DFT results

Calculations on the band of the O-H stretch of hydrogen-bonded OH bonded to Si (one mode per cell) at the reacting site after the step Ta-O-H* + HfCl4 → Ta-O-HfCl3* + HCl (earlier: TaCl5 binds at O-H and loses Cl as HCl, then H2O replaces the grafted group's Cl with OH, releasing HCl (four times)) on α-cristobalite SiO2(101) with 4.9 single silanols per nm² (1.6 nm² cell) with r2SCAN+rVV10 (remark: the product may have lower forms) yield a mean bond length ⟨r⟩ of the stretching bonds of 0.977 Å, a Cartesian spring constant between the bonded atoms along the internuclear axis of 42.3 eV/Å² and a H···O hydrogen-bond length of 1.85 Å.